Calculated properties

compound, case, method, remark, result
clean monoclinic HfO₂(1̄11), "ordered monolayer of the amine C8H19N (R-NH2 → RNH2*, R = octyl), coverage 2.29 molecules nm⁻², 1 per surface cell", optB88-vdW on rev-vdW-DF2 geometries, this kind of calculation missed its lab check; such changes were mostly too negative, "change in work function on coating (the step in the vacuum level, with no band bending) -1.51 eV"
bare W(110) surface, "ordered monolayer of the phosphonic acid C4H11O3P (R-PO(OH)2 → RPO3H* + ½ H2, R = butyl), coverage 4.04 molecules nm⁻², 2 per surface cell", rev-vdW-DF2, this kind of calculation missed its lab check; such changes were mostly too negative, change in work function on coating -2.96 eV